Simulation summary

Q: What does r2SCAN+rVV10 give for SnS2 (space group R-3m, #166) (biaxially strained by +1% in the (10-10) plane)?
A: The computed electronic band gap is 1.61 eV.
Experiment gives unstrained SnS2 (CdI2 type, P-3m1) a band gap of 2.21 eV (single crystal, 300 K, indirect, allowed transitions, optical absorption).

Task: estimate the GGA-PBEsol result for Mo2WPt6Cu3 (space group Cmmm).
Answer: density of states N(E) averaged over approximately E_F ± 0.4 eV 0.541 states/eV per atom

Task: estimate the HSE result for Ge2HgS2Te (space group P-3m1, #164) (pressure: 1.5 GPa) (remark: doubtful).
Answer: computed electronic band gap 0.36 eV

Task: estimate the r2SCAN+rVV10 result for In2Sn3S3Te3 (space group R3m) (on the lattice of In2Ge3S3Te3).
Answer: density of states N(E) averaged over approximately E_F ± 0.4 eV 0.283 states/eV per atom

Q: What does PET-OMat-S (machine-learned potential) give for ordered PbS0.5Se0.5 (space group R-3m, #166)?
A: The energy relative to the Pmn21 phase is -3.60 meV per atom.

Task: estimate the BEEF-vdW result for SnSb4Se7 (space group P-3m1, #164).
Answer: enthalpy of formation -0.29 eV per atom

Q: What does PET-OMat-S (machine-learned potential) give for CaB6 (space group Pm-3m, #221)?
A: The polycrystalline shear modulus in the Voigt-Reuss-Hill approximation is 79.67 GPa, the Young's modulus (Voigt–Reuss–Hill average) is 199.4 GPa, the elastic constant C11 is 402.8 GPa, the elastic constant C12 is -0.51 GPa, the elastic constant C44 is 37.79 GPa and the Voigt-Reuss-Hill Poisson ratio ν_VRH is 0.252.
Measurements on CaB6 (Pm-3m) find a Young's modulus of 451.11 GPa (293 K).

Task: estimate the EAM (force field) result for Ag12CuAu (space group Cmmm, #65) (uniaxial ε_[100] = +1%, ε_⊥ = 0).
Answer: energy difference ΔE with respect to the unstrained lattice 0.678 meV per atom and uniaxial stress (+ tensile, − compressive) 1.277 GPa

Q: What does GGA-PBEsol give for Pt7Pd (space group Fm-3m, #225) (biaxially strained by +2.25% in the (001) plane)?
A: The volume per atom is 15.1 Å^3/atom.

Task: estimate the SCAN+rVV10 result for ordered Hf0.25Zr0.75Zn2 (space group P3m1, #156).
Answer: density of states N(E) averaged over approximately E_F ± 0.4 eV 0.888 states/eV per atom

Task: estimate the PET-OMAD-S (machine-learned potential) result for InAl5Sb6 (space group Pm) (+0.5% biaxial strain in the (001) plane).
Answer: energy difference ΔE with respect to the unstrained lattice 0.552 meV per atom and mean biaxial stress (tension positive) 0.565 GPa

Q: What does optB86b-vdW give for GeSi6C (space group Amm2, #38) (under uniaxial strain of +1.5% in the [001] direction)?
A: The density of states N(E) averaged over approximately E_F ± 0.2 eV is 0.086 states/eV per atom.